DFT results

Within GGA-PBEsol, Cl substituting for Si at the Σ3 (112)[1-10] symmetric tilt boundary in fluorite CoSi2 (A = 1.04 nm² per solute) (remark: not checked against measurements) is found to have a solute segregation energy to the energetically preferred site from a substitutional site in bulk CoSi2 (negative if bound) of -1.05 eV.

Within r²SCAN, Co substituting for Si at the coincidence interface of Si-terminated CoSi2(111) with N-terminated wurtzite AlN(000-1) (antisite on the Si sublattice at 2.4 Å from the interfacial plane, 1.10 nm² per antisite, 9:13 supercell matching, rotation 13.9°, in-plane strain in AlN of 0.7% and 0.7%) (remark: not checked against measurements; an idealized interface, with no sites tried inside the AlN) is found to have a segregation energy from substitutional solution in the CoSi2 bulk (negative when the solute is bound) of -0.63 eV.

Within r²SCAN, S substituting for Co at the coincidence interface of Si-terminated CoSi2(111) with Ta-terminated WC-type TaN(0001) (substitutional solute on the Co sublattice at 1.5 Å from the interfacial plane, 0.86 nm² per solute, 7:12 supercell matching, rotation 10.9°, in-plane strain in TaN of -2.2% and -2.2%) (remark: not checked against measurements; an idealized interface, with no sites tried inside the TaN) is found to have a segregation energy from substitutional solution in the CoSi2 bulk (negative when the solute is bound) of 0.83 eV.

Within r2SCAN+rVV10, Si substituting for Co at the coincidence interface of Si-terminated CoSi2(111) with two sheets of graphene (substituting for Co 2.4 Å from the interface plane, one antisite atom per 1.10 nm², matched at 3:7 surface cells, rotated by 10.9°, graphene strained by 0.1% and 0.1%) (remark: not checked against measurements; an idealized interface, with no sites tried inside the graphene) is found to have a segregation energy from substitutional solution in the CoSi2 bulk (negative when the solute is bound) of -1.33 eV.

Cl substituting for Co at the coincidence interface of Si-terminated CoSi2(111) with Ru(0001) (one solute atom per 0.86 nm², matched at 7:13 surface cells, rotated by 5.2°, Ru strained by 2% and 2%) was studied in RPBE (remark: not checked against measurements; an idealized interface, with no sites tried inside the Ru), where its solute segregation energy to the energetically preferred site from a substitutional site in bulk CoSi2 (negative if bound) equals -1.01 eV.

Within GGA-PBEsol, Cl substituting for Si at the coincidence interface of Si-terminated CoSi2(111) with Si-terminated 3C-SiC(111) (one solute atom per 1.10 nm², matched at 9:13 surface cells, rotated by 13.9°, SiC strained by 1.5% and 1.5%) (remark: not checked against measurements; an idealized interface, with no sites tried inside the SiC) is found to have a solute segregation energy to the energetically preferred site from a substitutional site in bulk CoSi2 (negative if bound) of -1.42 eV.

Cl substituting for Co at the coincidence interface of Si-terminated CoSi2(111) with bcc Ta(110) (1.22 nm² of interface per solute atom, supercell with 5:8 surface cells, rotation angle 24.7°, in-plane strains in Ta of 0.5% and -1.5%) was studied in GGA-PBEsol (remark: not checked against measurements; an idealized interface, with no sites tried inside the Ta; the solute relaxes over 1 Å off that site), where its solute segregation energy to the energetically preferred site from a substitutional site in bulk CoSi2 (negative if bound) equals -0.95 eV.